First-principles data

optB88-vdW//rev-vdW-DF2 run on reaction Ir(cod)(Cp)* → Ir(Cp)* + cod* on Ir(211), cod: 1,5-cyclooctadiene (remark: the same calculation in rev-vdW-DF2 missed its lab check; the barrier may be far too high, as the path may not begin at the reactant's lowest pose; only an estimate, as no saddle converged) finished: TS energy vs. gas-phase reactant = 0.75 eV
optB88-vdW//rev-vdW-DF2 run on the reaction (CH3)2NNH2* → N(CH3)2* + NH2* on Ru(0001) precovered with 9.8 CO per nm², 1.02 nm² cell (remark: the same calculation in rev-vdW-DF2 missed its lab check on clean surfaces' barriers; the layer rearranges into a higher form than its reference, and a lower one may exist; any barrier to entering the layer is left out) finished: TS energy vs. gas-phase reactant = -0.45 eV
r²SCAN+rVV10//rev-vdW-DF2 run on reaction Al(EtCp)I2* → Al(EtCp)I* + I* on Al-terminated Ni2Al3(10-11) (remark: the same calculation in rev-vdW-DF2 missed its lab check) finished: TS energy vs. gas-phase reactant = -2.80 eV
r²SCAN+rVV10//rev-vdW-DF2 run on the reaction AlH3(N(CH3)3)* → AlH3* + N(CH3)3* on Al/Ir-terminated IrAl(110) precovered with 2.9 PF3 per nm², 1.02 nm² cell (remark: the same calculation in rev-vdW-DF2 missed its lab check on clean surfaces' barriers; only an estimate, as no saddle converged) finished: TS energy vs. gas-phase reactant = -2.92 eV, change in apparent activation energy relative to the clean surface, both measured from the gas phase = 0.31 eV
r²SCAN+rVV10//rev-vdW-DF2 run on splitting of surface-bound SiH2Cl2 into adsorbed SiHCl2 and one hydrogen adatom on the silicon-terminated (112) face of tetragonal WSi2 precovered with 14.5 oxygen atoms per square nanometer, cell cross-section 1.24 nm^2 (remark: the same calculation in rev-vdW-DF2 missed its lab check on clean surfaces' barriers; the layer has a lower arrangement that the search missed; the barrier may be too high, as the path starts above the reactants' lowest state; the surface itself rearranges; the layer rearranges into a higher form than its reference, and a lower one may exist; may include a further rebuilding of the surface) finished: TS energy vs. gas-phase reactant = 2.31 eV, change in apparent activation energy relative to the clean surface, both measured from the gas phase = 2.40 eV
RPBE//rev-vdW-DF2 run on Ta(CH3)3Cl2_ad → Ta(CH3)2Cl2_ad + CH3_ad on I-precovered TaSi2(10-12) (Si-term., 6.5 I_ad/nm²), cell cross-section 1.53 nm^2 (remark: the surface itself rearranges; the layer rearranges into a higher form than its reference, and a lower one may exist; the search may have missed a lower arrangement of the layer; only an estimate, as no saddle converged) finished: TS energy vs. gas-phase reactant = 3.09 eV
RPBE//rev-vdW-DF2 run on the reaction NbF5* → NbF4* + F* on Si-terminated NbSi2(10-12) precovered with 5.2 I per nm², 1.53 nm² cell (remark: any barrier to entering the layer is left out; the saddle is mainly another motion than the bond's breaking) finished: TS energy vs. gas-phase reactant = 0.33 eV
RPBE//rev-vdW-DF2 run on the reaction Al(C2H5)3* → Al(C2H5)2* + C2H5* on Al/Co-terminated CoAl(110) precovered with 14.3 Al per nm², 0.91 nm² cell (remark: the saddle has no imaginary mode on a rigid slab; the top lies below the separated reactants or products) finished: TS energy vs. gas-phase reactant = -0.57 eV